Formula, Theory, Remark, Defect segregation energy with respect to bulk IrAl (negative = bound) [eV]
boundary diffusion of interstitial F along the [1-10]-axis Σ3 (112) symmetric tilt grain boundary in CsCl-type IrAl, RPBE, not checked against measurements, -1.95